Simulation summary

r²SCAN on r²SCAN+rVV10 geometries gives a surface O atom (bonded to H and Si, and to Ga of the adsorbate; donating an H bond to O; 0.1 Å below the adsorbate-free surface's top heavy atom) beside the adsorbed product of the step O-GaCl2* + Sb(SiMe3)3 → O-GaCl(Sb(SiMe3)2)* + SiMe3Cl (earlier: GaCl3 monomer binds at O-H and loses Cl as HCl) on α-cristobalite SiO2(101) with 4.9 single silanols per nm² (coverage 0.61 per nm²) (remark: the product may have lower forms) an O Bader charge (ground state) of -1.46 e.

r²SCAN predicts that a complex of a Mg-for-Zr substitution and a Si-for-Zr substitution in m-ZrO$_2$ (charge -2) has a Bader charge of one O atom 1.1 Å from the defect center of -1.51 e, a Bader charge of one O atom 1.5 Å from the defect center of -1.51 e, a mean QTAIM charge q(O) of 2 atoms 2.5 Å from the centre of the defect of -1.34 e, a Bader charge of one O atom 2.6 Å from the defect center of -1.50 e, a q$_{Bader}$(O) for one atom 2.8 Å from the defect center (lower of 2 distinct values at this distance) of -1.51 e and a net Bader charge of one oxygen atom located 2.8 Å from the center of the defect, for the higher-valued of 2 kinds of site there of -1.40 e.

r²SCAN on r²SCAN+rVV10 geometries gives a surface O atom (bonded to 2 La, and to C of the adsorbate; accepting an H bond from O; level with the adsorbate-free surface's top heavy atom) beside intact adsorbed hexafluoroacetylacetone (enol) on hydroxylated hexagonal La2O3(0001), with 10.0 OH per nm² (coverage 0.83 per nm²) (remark: one of several forms of this termination; the surface is metastable, as it has a lower form; a bond of the surface opens) an O Bader charge (ground state) of -1.28 e.

r²SCAN on r²SCAN+rVV10 geometries gives a surface O atom (bonded to 2 Hf; accepting an H bond from O; 0.9 Å below the adsorbate-free surface's top heavy atom) beside the adsorbed product of the step O-H* + O-HfCl3* → (O)2HfCl2* + HCl (earlier: HfCl4 binds at O-H and loses Cl as HCl) on hydroxylated monoclinic HfO$_2$ (001) facet with 7.6 μ-OH groups per nm² (coverage 0.95 per nm²) (remark: the product may have lower forms) an O Bader charge (ground state) of -1.26 e and a QTAIM charge of O in the presence of the core hole, including the hole's charge of -0.76 e.

r²SCAN predicts that a complex of a Ga-for-Al substitution and a La-for-Al substitution in corundum (Al$_2$O$_3$) (charge -2) has a Bader charge of one O atom 1.6 Å from the defect center of -1.53 e, a Bader charge of one O atom 1.9 Å from the defect center of -1.66 e, a Bader charge of one O atom 2.2 Å from the defect center of -1.65 e, a Bader charge of one O atom 2.4 Å from the defect center of -1.68 e, a Bader charge of one Al atom 2.5 Å from the defect center of 2.52 e and a mean QTAIM charge q(O) of 2 atoms 2.8 Å from the centre of the defect of -1.61 e.